First-principles data

ZrSi26C27 (#216) | r2SCANh | magnetic moment 0.00 μB/atom
Mg2GeSiN4 (#31) | HSE06 | magnetic moment 0.00 μB/atom
Ca2MgSb2 (#62) | r2SCAN+rVV10 | magnetic moment 0.00 μB/atom
Hf2ON2 (#1) | r2SCAN+rVV10 | magnetic moment 0.00 μB/atom